At the r2SCAN+rVV10//rev-vdW-DF2 level, the reaction NH* → H* + N* on N-terminated ε-TaN(10-11) (remark: not checked against measurements) shows a reaction energy at infinite separation of the adsorbed species of -0.03 eV.
According to optB88-vdW//rev-vdW-DF2, the surface reaction Ti(N(CH3)2)2Cl2(ads) + AlCl3(ads) → Ti(N(CH3)2)2Cl(ads) + AlCl4(ads) on aluminum-terminated γ-TiAl(110) (remark: this method puts whole depositions too far uphill) has a reaction energy at infinite separation of the adsorbed species of 0.53 eV.
At the RPBE//rev-vdW-DF2 level, the bond scission of adsorbed CH$_3$C(O)CHC(CH$_2$)O that gives CH$_3$C(O)CHCCH$_2$* and O* on molybdenum (321) (remark: not checked against measurements) shows a reaction energy at infinite separation of the adsorbed species of -1.16 eV.
According to RPBE//rev-vdW-DF2, the reaction Ti(N(CH3)2)(Cp)* → Ti(Cp)* + N(CH3)2* on Si/Ti-terminated C54-TiSi2(131) (axes a < b < c) (remark: this method puts whole depositions too far uphill) has a reaction energy at infinite separation of the adsorbed species of 0.56 eV.
According to HSE06-D3(BJ)//r2SCAN+rVV10, the reaction GeCl4 → GeCl3* + Cl* on unpassivated, adsorbate-free p(2x2) Ge(100) with asymmetric surface dimers (cell footprint 1.28 nm²) (remark: not checked against measurements) has a final-state energy with products adsorbed, relative to reactants at infinite separation of -2.66 eV.
According to HSE06-D3(BJ)//r2SCAN+rVV10, the reaction [C5H7O2]* + MoO2Cl2 → Cl* + [C5H7O2]MoO2Cl* at a full inhibitor layer of acetylacetone (enol) (bound by Hacac + OH* → C5H7O2* + H2O; 3.6 per nm²), less one molecule per cell, on amorphous Al$_2$O$_3$ with 7.2×10¹⁴ OH/cm² (cell footprint 1.11 nm²) (remark: not checked against measurements; a surface atom is drawn up, over an unknown barrier; one patch of a glass that a learned potential made; the slab has a lower form) has a final-state energy with products adsorbed, relative to reactants at infinite separation of -0.29 eV.
According to optB88-vdW//rev-vdW-DF2, the elementary step Ta(CH$_3$)$_2$Cl* + * → Ta(CH$_3$)$_2$* + Cl* on Al$_3$Ta(110) with Al termination (remark: this method puts whole depositions too far uphill) has a reaction energy at infinite separation of the adsorbed species of 0.20 eV.
According to RPBE//rev-vdW-DF2, H transfer to the surface (Si$_3$H$_8$* → SiH$_3$SiHSiH$_3$* + H*) on the Si-terminated (112) slab of tetragonal MoSi$_2$ with a preadsorbed O layer of 12.1 atoms nm⁻² (1.24 nm² of surface per periodic cell) (remark: not checked against measurements; the surface itself rearranges; the layer has a lower arrangement that the search missed; may include a further rebuilding of the surface) has a reaction energy at infinite separation of the adsorbed species of -0.08 eV.
At the RPBE//rev-vdW-DF2 level, the elementary step CH$_3$C* + * → CH$_2$C* + H* on RuAl(100) with Al termination (remark: not checked against measurements) shows a reaction energy at infinite separation of the adsorbed species of 0.19 eV.
At the optB88-vdW//r2SCAN+rVV10 level, the reaction [C2H5O]* + Ru(tmm)(CO)3 → [C2H5O]Ru(tmm)(CO)2* + CO (Ru(tmm)(CO)3 = tricarbonyl(trimethylenemethane)ruthenium) at a full inhibitor layer of ethanol (bound by EtOH + OH* → C2H5O* + H2O; 5.6 per nm²), less one molecule per cell, on Cu$_2$O(100) with 5.6 bridging OH per 100 Å² (model for the native oxide on copper) (cell footprint 1.43 nm²) (remark: not checked against measurements; a surface atom is drawn up, over an unknown barrier) shows a final-state energy with products adsorbed, relative to reactants at infinite separation of 1.65 eV and a reaction energy from the separated reactants to the separated products of 2.76 eV.
According to rev-vdW-DF2//r2SCAN+rVV10, the reaction C5H9O2* + H2O → tBuCOOH + OH* at a full inhibitor layer of pivalic acid (bound by tBuCOOH → C5H9O2* + ½ H2; 3.4 per nm²) on bare (111) face of copper (cell footprint 1.48 nm²) (remark: r2SCAN+rVV10 missed its lab check on layers' densities and losses) has a final-state energy with products adsorbed, relative to reactants at infinite separation of -0.25 eV, a reaction energy from the separated reactants to the separated products of 0.51 eV and a product desorption energy of 0.76 eV.
At the optB88-vdW//rev-vdW-DF2 level, the dissociation step *CNH$_2$ → *NH$_2$ + *C on the (111) facet of Al$_3$Sc terminated by both Al and Sc (remark: not checked against measurements; an adsorbed atom has sunk below the surface) shows a reaction energy at infinite separation of the adsorbed species of -1.35 eV.
According to optB88-vdW//rev-vdW-DF2, the reaction RhO(EtCp)* → RhO* + (EtCp)* on Rh(211) (remark: this method puts whole depositions too far uphill; a bond is so stretched that an adsorbate may be little more than its pieces) has a reaction energy at infinite separation of the adsorbed species of -0.08 eV.
At the rev-vdW-DF2//r2SCAN+rVV10 level, the reaction SiH3(g) + H* → SiH4(g) (abstraction by a radical) at a surface Si atom at a step's edge on Si(001)-(2×1):H with non-rebonded SB steps (cell cross-section 4.73 nm² parallel to the surface) (remark: not checked against measurements) shows a reaction energy from separated reactants to separated products of -0.55 eV, a reaction energy to the adsorbed product state, referenced to the separated reactants, before desorption of -0.76 eV and an E$_{des}$ of the gaseous product of 0.22 eV.
According to r2SCAN+rVV10//rev-vdW-DF2, CH* + O* → OH* + C* on the Co(0001) surface (remark: not checked against measurements) has a reaction energy at infinite separation of the adsorbed species of 0.52 eV.
At the r2SCAN+rVV10//rev-vdW-DF2 level, the reaction H2* + F* → HF* + H* on W(110) (remark: not checked against measurements) shows a reaction energy at infinite separation of the adsorbed species of 0.60 eV.
At the HSE06-D3(BJ)//r2SCAN+rVV10 level, the reaction O-H* + (O)2Si(OEt)2* → (O)3Si(OEt)* + EtOH (later ligand exchange; following O-H* + Si(OEt)4 → O-Si(OEt)3* + EtOH and then O-H* + O-Si(OEt)3* → (O)2Si(OEt)2* + EtOH; the grafted Si is bonded to two O of the surface) on amorphous SiO2 with 4.1 OH per nm² (1.45 nm² cell) (remark: not checked against measurements; may be largely strain; one patch of a glass that a learned potential made) shows a reaction energy to the separated products of 1.70 eV, a ΔE$_r$ to the adsorbed product state, prior to desorption of 0.90 eV and an E$_{des}$ of the gaseous product of 0.80 eV.
At the RPBE//rev-vdW-DF2 level, SiICH3(ads) → SiCH3(ads) + I(ads) on Si-terminated tetragonal WSi2(112) (remark: not checked against measurements) shows a reaction energy at infinite separation of the adsorbed species of -0.42 eV.
According to rev-vdW-DF2, the reaction NH3* + F* → NH2* + HF* on Ir(111) (remark: not checked against measurements) has a reaction energy at infinite separation of the adsorbed species of 0.38 eV.
According to rev-vdW-DF2, the reaction NbCl2* + H* → NbCl* + HCl* on Si-terminated NbSi2(10-12) (remark: this method puts whole depositions too far uphill; the surface itself rearranges) has a reaction energy at infinite separation of the adsorbed species of 1.54 eV.
At the optB88-vdW//rev-vdW-DF2 level, hfac ligand decomposition on Ru(0001) (hfac* → CF$_3$C(O)CC(CF$_3$)O* + H*) (hfac: hexafluoroacetylacetonate) (remark: not checked against measurements) shows a reaction energy at infinite separation of the adsorbed species of 0.11 eV.
According to rev-vdW-DF2 on r2SCAN+rVV10 geometries, the reaction Si-O + HBr → Si-Br + H-O of one molecule with one Si-O bond in Si$_2$N$_2$O (amorphous) (avg. over 3 typical bond sites) (remark: the same calculation in r2SCAN+rVV10 missed its lab check on reaction energies; a learned potential made the glass; many such bonds gave no path; at some sites the attacked bond doesn't fully break) has an energy of reaction from the separated gas molecule and glass, negative when energetically favored of 1.87 eV.
According to optB88-vdW//rev-vdW-DF2, the surface step Ti(CH$_3$)* + H* → Ti* + CH$_4$* over Al-terminated Al$_3$Ti(110) (remark: this method puts whole depositions too far uphill) has a reaction energy at infinite separation of the adsorbed species of 0.07 eV.
According to optB88-vdW//r2SCAN+rVV10, the reaction O-H* + Hf(NMe2)4 → O-Hf(NMe2)3* + HNMe2 (Hf(NMe2)4 = tetrakis(dimethylamido)hafnium) at a full inhibitor layer of trimethoxy(propyl)silane (bound by Si(nPr)(OMe)3 + H* → SiC5H13O2* + CH4O; 2.5 per nm²), less one molecule per cell, on amorphous HfO$_2$ with 6.7×10¹⁴ OH/cm² (cell footprint 1.19 nm²) (remark: not checked against measurements; one patch of a glass that a learned potential made) has a final-state energy with products adsorbed, relative to reactants at infinite separation of -1.13 eV and a reaction energy from the separated reactants to the separated products of -0.44 eV.